At the HSE06 level, a (100)-oriented surface of Au3 Mn1 [I4/mmm] (6.0 Å film) shows a net magnetization of 1.18 μB per atom.
According to PBEsol, an indium substitutional on germanium (site 12 of 12) in ordered Sn0.0625Ge0.75Si0.1875 [Pm] (1 in 24) (remark: doubtful) has a total magnetization of the cell of 0.244 μB and a maximum site-projected spin moment of 0.016 μB.